Compound	Symmetry	Theory	Real part ε_1 of the complex permittivity for 633 nm light	Im(ε) at 633 nm
scandium iron carbide (ScFe3C)	No. 221	DFT-r2SCAN	6.0	15